SevenNet-l3i5 (machine-learned potential) predicts that Ca2ZrHfO6 (P4/mmm) (remark: without LO-TO splitting) has an ω_max(Γ) of 839 cm⁻¹.